Simulation summary

ZrSiO4 [I41/amd], La on Zr's site next to a vacancy of O, in its lowest form at each charge by DFT-HSE06 (remark: not checked against measurements) → (-/2-) thermodynamic transition level above the valence band edge 6.28 eV, pressure dependence of the (-1/-2) level above E_V, d(E_T − E_V)/dP 18 meV/GPa, pressure dependence of the (-1/-2) level depth below E_C, d(E_C − E_T)/dP 10 meV/GPa
an adatom of Al on free-standing monolayer SnSe (puckered) by r²SCAN+rVV10 with spin–orbit coupling (remark: one charge is never the lowest in HSE06 (negative U); such values missed their lab check) → (+/0) thermodynamic transition level above the valence band edge 1.01 eV, (+/0) thermodynamic transition level below the conduction band edge 0.29 eV, CTL (+1/0) w.r.t. vacuum -3.63 eV, (0/-) thermodynamic transition level above the valence band edge 1.14 eV, (0/-) thermodynamic transition level below the conduction band edge 0.16 eV, CTL (0/-1) w.r.t. vacuum -3.51 eV
a vacancy of Se beside a vacancy of Se in the same plane in free-standing monolayer 2H-MoSe2 by DFT-HSE06 (remark: such values missed their lab check) → (+/0) thermodynamic transition level above the valence band edge -0.23 eV
monoclinic hafnium dioxide [P2_1/c], N–Sn defect pair (N_i–Sn_Hf), most stable geometry for each charge state by DD-r²SCAN (remark: not checked against measurements) → (-/3-) thermodynamic transition level above the valence band edge 4.27 eV, pressure dependence of the (-1/-3) level above E_V, d(E_T − E_V)/dP 18 meV/GPa, pressure dependence of the (-1/-3) level depth below E_C, d(E_C − E_T)/dP -10 meV/GPa